LDA gives perovskite-type CaTiO3 in which zinc replaces 1 of the calcium atoms in 8 formula units (σ = 0, SG Pm, apc ≤ bpc ≤ cpc) (remark: not checked against measurements; the perovskite cell's tilts and polarity may come from its cation order) a mean metal–anion–metal bridging angle between octahedra of 151.2 ° and a maximum deviation from 90° of the angles between lattice vectors of 1.4 °.